an extra Rh atom in amorphous ZrO2, charge 0, mean over cells by PBEsol on r²SCAN geometries (remark: not checked against measurements; a learned potential made the glass) => barrier to migrate 10 Å from its lowest site 1.86 eV
extra Ti atom in organosilicate glass (SiCOH) whose bridges are one-quarter CH2, charge 0, mean over cells by r²SCAN+rVV10 on r²SCAN geometries (remark: not checked against measurements; the glass is a bond-switching model; charge or spin leaves the guest in some cells; a lower path may be missing) => barrier to migrate 10 Å from its lowest site 2.52 eV
excess Ni atom in non-crystalline TiSi2O6, charge 0, mean over cells by r²SCAN+rVV10 on r²SCAN geometries (remark: not checked against measurements; a learned potential made the glass; an electronic state is unsure) => barrier to migrate 10 Å from its lowest site 1.48 eV
one excess Pb atom in hydrogenated a-SiN at 20 at.% H, charge 0, mean over cells by PBEsol on r²SCAN geometries (remark: not checked against measurements; the glass is a bond-switching model; a saddle is unconfirmed; the guest binds to a flaw of the glass in some cells; a lower path may be missing) => barrier to migrate 10 Å from its lowest site 2.97 eV
an extra Co atom in silicon-rich hydrogenated amorphous silicon nitride (SiN:H) with 13% H, charge 0, mean over cells by r²SCAN+rVV10 on r²SCAN geometries (remark: not checked against measurements; the glass is a bond-switching model; charge or spin leaves the guest in some cells; an electronic state is unsure; a lower path may be missing) => barrier to migrate 10 Å from its lowest site 2.44 eV
an extra Ir atom in amorphous silicon oxycarbide with 9% C and no H, charge +1, mean over cells by PBEsol on r²SCAN geometries (remark: not checked against measurements; the glass is a bond-switching model) => barrier to migrate 10 Å from its lowest site 3.79 eV
excess Pt atom in non-crystalline InGaZnO4, charge +2, mean over cells by r²SCAN+rVV10 on r²SCAN geometries (remark: not checked against measurements; a learned potential made the glass) => barrier to migrate 10 Å from its lowest site 3.26 eV
excess Ba atom in non-crystalline La2O3, charge +2, mean over cells by r²SCAN+rVV10 on r²SCAN geometries (remark: not checked against measurements; a learned potential made the glass; the glass settles at the lowest site, which raises the barrier; a lower path may be missing) => barrier to migrate 10 Å from its lowest site 4.11 eV
excess Ta atom in non-crystalline In2O3, charge +5, mean over cells by r2SCAN (remark: not checked against measurements; a learned potential made the glass; a saddle is unconfirmed; a lower path may be missing) => barrier to migrate 10 Å from its lowest site 7.57 eV
interstitial W atom in fluorinated silicate glass (SiOF) containing 7% F, charge 0, mean over cells by HSE06 on r²SCAN geometries (remark: not checked against measurements; the glass is a bond-switching model; a lower path may be missing; an electronic state is unsure) => barrier to migrate 10 Å from its lowest site 2.81 eV
additional Ge atom in porous low-k organosilicate (SiCOH) containing two CH3 groups for every three Si, charge 0, mean over cells by r²SCAN+rVV10 on r²SCAN geometries (remark: not checked against measurements; the glass is a bond-switching model) => barrier to migrate 10 Å from its lowest site 2.83 eV
an extra Rh atom in amorphous Zn2SiO4, charge +1, mean over cells by PBEsol on r²SCAN geometries (remark: not checked against measurements; a learned potential made the glass; a lower path may be missing) => barrier to migrate 10 Å from its lowest site 2.58 eV
an extra Ga atom in amorphous SiO2 with one OH group to six Si, charge +1, mean over cells by DD-PBE0 on r²SCAN geometries (remark: not checked against measurements; the glass is a bond-switching model; a lower path may be missing) => barrier to migrate 10 Å from its lowest site 1.26 eV
an extra Zn atom in amorphous WO3, charge +2, mean over cells by r2SCAN (remark: not checked against measurements; a learned potential made the glass; may be too low, as a lower state was found; a lower path may be missing) => barrier to migrate 10 Å from its lowest site 1.51 eV
an extra Be atom in organosilicate glass (SiCOH) with CH2 as a quarter of its bridges, charge 0, mean over cells by PBEsol on r²SCAN geometries (remark: not checked against measurements; the glass is a bond-switching model; charge or spin leaves the guest in some cells; a lower path may be missing) => barrier to migrate 10 Å from its lowest site 2.74 eV
an extra Ir atom in hydrogenated amorphous carbon (a-C:H) with 36% H, charge 0, mean over cells by r²SCAN+rVV10 on r²SCAN geometries (remark: not checked against measurements; the glass is a bond-switching model; charge or spin leaves the guest in some cells; a saddle is unconfirmed; a lower path may be missing) => barrier to migrate 10 Å from its lowest site 3.42 eV
excess Li atom in non-crystalline HfO2, charge +1, mean over cells by r²SCAN+rVV10 on r²SCAN geometries (remark: not checked against measurements; a learned potential made the glass; a lower path may be missing) => barrier to migrate 10 Å from its lowest site 1.98 eV
single interstitial Ag atom in a-SiBCN:H with 8% H, charge +1, mean over cells by r²SCAN+rVV10 on r²SCAN geometries (remark: not checked against measurements; the glass is a bond-switching model; the guest binds to a flaw of the glass in some cells; the glass settles at the lowest site, which raises the barrier) => barrier to migrate 10 Å from its lowest site 1.55 eV
excess Pt atom in non-crystalline Si3N4, charge 0, mean over cells by r2SCAN (remark: not checked against measurements; a learned potential made the glass; the guest binds to a flaw of the glass in some cells; a lower path may be missing; the glass settles at the lowest site, which raises the barrier) => barrier to migrate 10 Å from its lowest site 3.91 eV
interstitial Nb atom in amorphous hydrogenated silicon carbonitride, a-SiCN:H, containing 39 at.% H, charge 0, mean over cells by DD-PBE0 on r²SCAN geometries (remark: not checked against measurements; the glass is a bond-switching model; a saddle is unconfirmed; a lower path may be missing; charge or spin leaves the guest in some cells; an electronic state is unsure) => barrier to migrate 10 Å from its lowest site 4.26 eV
extra Ni atom in organosilicate glass (SiCOH) whose bridges are one-quarter CH2, charge 0, mean over cells by PBEsol on r²SCAN geometries (remark: not checked against measurements; the glass is a bond-switching model) => barrier to migrate 10 Å from its lowest site 1.11 eV
an extra Al atom in amorphous La2O3, charge +3, mean over cells by DD-PBE0 on r²SCAN geometries (remark: not checked against measurements; a learned potential made the glass; may be too low, as a lower state was found; the glass settles at the lowest site, which raises the barrier; a lower path may be missing; a saddle is unconfirmed) => barrier to migrate 10 Å from its lowest site 4.49 eV
interstitial Rh atom in amorphous hydrogenated silicon carbonitride, a-SiCN:H, containing 21 at.% H, charge +1, mean over cells by r²SCAN+rVV10 on r²SCAN geometries (remark: not checked against measurements; the glass is a bond-switching model; the guest binds to a flaw of the glass in some cells; may be too low, as a lower state was found) => barrier to migrate 10 Å from its lowest site 3.56 eV
excess Al atom in non-crystalline GeSe, charge +2, mean over cells by r²SCAN+rVV10 on r²SCAN geometries (remark: not checked against measurements; a learned potential made the glass; charge or spin leaves the guest in some cells; a lower path may be missing) => barrier to migrate 10 Å from its lowest site 1.78 eV